- AlInO$_3$ (space group R32): revPBE+D3(BJ) (remark: doubtful) hole mass (harmonic mean over directions) 1.821 m_e
- MgZn5O6 (space group Cm): PBE hole mass (harmonic mean over directions) 0.602 m_e
- Hf$_2$LaNaO$_6$ (space group I$\bar{4}$2m), [001] axis strained uniaxially by +2%: PBEsol hole mass (harmonic mean over directions) 1.152 m_e, uniaxial stress, positive in tension 5.658 GPa
- MgBeO2 (space group P3m1): r2SCAN (remark: doubtful) hole mass (harmonic mean over directions) 1.320 m_e
- ordered In$_{0.75}$Ga$_{0.25}$Se$_{0.75}$S$_{0.25}$ (space group P3m1), (0001) plane strained biaxially by -1%: PBE+D3(BJ) hole mass (harmonic mean over directions) 0.202 m_e, energy relative to the unstrained cell 1.549 meV/atom, mean in-plane stress, positive in tension -0.889 GPa
- ordered Ba$_{0.5}$Ca$_{0.5}$TiO$_3$ (space group P4/mmm), [110] axis strained uniaxially by +0.5%: r2SCAN (remark: doubtful) hole mass (harmonic mean over directions) 1.216 m_e
- GeO2 (space group C2221): LDA (remark: doubtful) hole mass (harmonic mean over directions) 3.040 m_e
- GeLi$_2$MoO$_6$ (space group R$\bar{3}$): MS2 hole mass (harmonic mean over directions) 1.925 m_e
- K2Ca2AsP (space group P4mm): LDA hole mass (harmonic mean over directions) 1.002 m_e, shear modulus (Hill average) 11.65 GPa, Young's modulus (Hill average) 30.45 GPa, elastic constant C11 53.24 GPa, elastic constant C12 3.43 GPa
- cubic BaCl2 (space group Fm-3m), -1.5% uniaxial strain along [001]: r2SCAN hole mass (harmonic mean over directions) 1.216 m_e
- tetragonal SrSnO3 (space group I4/mcm), +3% biaxial strain in the (100) plane, other dimensions held: PBEsol (remark: doubtful) hole mass (harmonic mean over directions) 1.689 m_e
- O$_6$PbSn$_2$Sr (space group P4/mmm): PBEsol (remark: doubtful) hole mass (harmonic mean over directions) 1.311 m_e
- InSbSe$_3$ (space group R3m), under biaxial strain of +1.5% in the (0001) plane, other dimensions fixed: PBEsol+D3 hole mass (harmonic mean over directions) 0.303 m_e, energy relative to the unstrained cell 4.585 meV/atom, mean in-plane stress, positive in tension 1.859 GPa
- InB5N6 (space group Amm2): PBE+D3(BJ) (remark: doubtful) hole mass (harmonic mean over directions) 0.837 m_e
- LuTaO$_4$ (lutetium tantalate) (space group P$\bar{4}$m2): RPBE hole mass (harmonic mean over directions) 1.587 m_e
- HfSiO4 (space group Ima2), at 3 GPa: r2SCAN (remark: doubtful) hole mass (harmonic mean over directions) 2.249 m_e
- Al$_2$Ge$_4$O$_{11}$ (space group P$\bar{1}$), [010] axis strained by +1%, remaining dimensions unchanged: rev-vdW-DF2 hole mass (harmonic mean over directions) 3.260 m_e, energy relative to the unstrained cell 0.398 meV/atom, uniaxial stress, positive in tension 1.290 GPa
- KO$_6$ScZr$_2$ (space group I$\bar{4}$2m): PBEsol hole mass (harmonic mean over directions) 1.242 m_e
- Sc2Ti2O7 (space group Fd-3m): r2SCAN (remark: doubtful) hole mass (harmonic mean over directions) 1.066 m_e
- CaTiO$_3$ (calcium titanate) (space group Pm$\bar{3}$m), at the lattice parameters of CaZrO$_3$: r2SCAN (remark: doubtful) hole mass (harmonic mean over directions) 1.339 m_e
- GeZr3O8 (space group Pmm2): PBE (remark: doubtful) hole mass (harmonic mean over directions) 2.265 m_e
- TiSiC2 (space group R3m): RPBE hole mass (harmonic mean over directions) 1.443 m_e
- Ba$_2$O$_6$SnTi (space group P4/mmm), [100] axis strained by +3%, remaining dimensions unchanged: PBEsol hole mass (harmonic mean over directions) 1.093 m_e, energy relative to the unstrained cell 10.51 meV/atom, uniaxial stress, positive in tension 8.448 GPa
- h-boron nitride (space group P6$_3$/mmc): r2SCAN+rVV10 (remark: doubtful) hole mass (harmonic mean over directions) 1.005 m_e